Calculated properties

We ran phonons alone in r2SCAN, at 300 K on Sc$_2$NS in #166 (spin-orbit: if heavy) and found that its ρ$_{ph}$(300 K) is 25.30 uOhm cm and its electron MFP at 300 K (r²SCAN, incl. SOC correction if any) is 6.0 nm.

When Sc$_3$AsS$_2$ in #164 (spin-orbit: if heavy) is calculated with phonons alone in r2SCAN, at 300 K, the ρ$_{ph}$(300 K) is 28.57 uOhm cm and the electron MFP at 300 K (r²SCAN, incl. SOC correction if any) is 4.8 nm.